Calculated properties

Task: estimate the r2SCAN meta-GGA result for neutral Mo on the W site (site 3 of 3) in MoW6Nb (P4/mmm, tetragonal) (32-atom supercell).
Answer: density of states within about 0.4 eV of the Fermi level 0.400 states/eV per atom

Task: estimate the HSE12s result for a neutral C-on-N antisite (site 2 of 2) in Nb8CN3 (P-3m1) (48-atom cell).
Answer: density of states within about 0.4 eV of the Fermi level 0.360 states/eV per atom

Task: estimate the AM05 result for RhZr4Ge (I422, tetragonal).
Answer: density of states within about 0.4 eV of the Fermi level 1.028 states/eV per atom

Q: What does r2SCAN meta-GGA give for Al5Pt2Co2Ru (Amm2, orthorhombic)?
A: The density of states within about 0.4 eV of the Fermi level is 0.339 states/eV per atom.

Q: What does DFT (PBEsol) give for BaCuNiP4 (I-4m2)?
A: The density of states within about 0.4 eV of the Fermi level is 0.245 states/eV per atom and the energy of mixing from BaNi2P4 and BaCu2P4 in the I4/mmm structure is -14.65 meV/atom.

Task: estimate the DFT (PBEsol) result for Ag2La2O5 (C2/m, monoclinic).
Answer: density of states within about 0.4 eV of the Fermi level 0.223 states/eV per atom

Q: What does r2SCAN meta-GGA give for Ga at the Pd position in CsCl-type AlPd (6.25% Ga substitution)?
A: The density of states within about 0.4 eV of the Fermi level is 0.286 states/eV per atom.

Task: estimate the HSE06 hybrid DFT result for Zr15HfS8 (P3m1, trigonal).
Answer: density of states within about 0.4 eV of the Fermi level 0.347 states/eV per atom